Calculated properties

At the vdW-DF2 level, CaP2 (P21/m) shows a calculated band gap of 0.0 eV.

According to hybrid DFT (HSE06), Co3Ir3Cu2Al6 (Pm) has a calculated band gap of 0.0 eV.

According to HSE03, the Cr4Al (110) surface (I4/m) (9.0 Å thick film) has a calculated band gap of 0.0 eV.

At the HSE06+D3(BJ) level, Ti2Br4ICl (Pm) shows a calculated band gap of 1.5 eV.

According to hybrid DFT (HSE06), Sr4IrAu (P4/mmm) has a calculated band gap of 0.0 eV.

According to hybrid DFT (HSE06), Ga2AlP3 (C222) has a calculated band gap of 2.3 eV.

At the rev-vdW-DF2 level, a 2D sheet of AsP5 (Cm) (2 ML) shows a calculated band gap of 0.5 eV.

According to hybrid DFT (HSE06), the (0001) surface of magnesium bismuthide (Mg3Bi2) (R-3c) (8.6 Å thick film) has a calculated band gap of 1.2 eV. As measured, Mg3Bi2 (amorphous) has a band gap of 0.15 eV (film).

At the hybrid DFT (HSE06) level, a (110)-cut slab of MgZrZn2 (approx. thickness 12 Å, Ag instead of the outermost Mg) shows a calculated band gap of 0.0 eV.

According to rVV10, cobalt(II) fluorosulfate (CoS2O6F2) (P-3) has a calculated band gap of 0.8 eV.

According to SCAN, Tl2HfBr2I4 (C2/m) has a calculated band gap of 2.5 eV.

At the DFT-LDA level, PbTi3O7 (P21/m) shows a calculated band gap of 2.0 eV.